Calculated properties

gaseous Si(NH2), name: amidosilicon by binary-encounter-Bethe (BEB) theory on G0W0 levels//ωB97X-D3(BJ) (remark: not checked against measurements) -> total electron-impact ionization cross section at 50 eV 6.90 Å², total electron-impact ionization cross section at 70 eV 6.87 Å², total electron-impact ionization cross section at 100 eV 6.37 Å², total electron-impact ionization cross section at 200 eV 4.75 Å², total electron-impact ionization cross section at 500 eV 2.67 Å², total electron-impact ionization cross section at 1000 eV 1.59 Å²
gaseous YF2, name: yttrium difluoride by binary-encounter-Bethe (BEB) theory on G0W0 levels//ωB97X-D3(BJ) (remark: not checked against measurements) -> total electron-impact ionization cross section at 50 eV 6.56 Å², total electron-impact ionization cross section at 70 eV 7.06 Å², total electron-impact ionization cross section at 100 eV 7.09 Å², total electron-impact ionization cross section at 200 eV 6.02 Å², total electron-impact ionization cross section at 500 eV 3.78 Å², total electron-impact ionization cross section at 1000 eV 2.36 Å²